DFT results

compound & system & functional & remark & Bader effective charge of hafnium in the ground state [e] \\
\hline
fluorinated monoclinic HfO2(-111), with 18.3 F per nm² & surface Hf atom (bonded to 3 O and 4 F, and to I of the adsorbate; 1.9 Å below the adsorbate-free surface's top heavy atom) beside reacted HfI4 (split into HfI3 (on F) and I (on Hf)), coverage 0.76 per nm² & r²SCAN on r²SCAN+rVV10 geometries & the surface is metastable, as it has a lower form; other products may be lower & 2.58 \\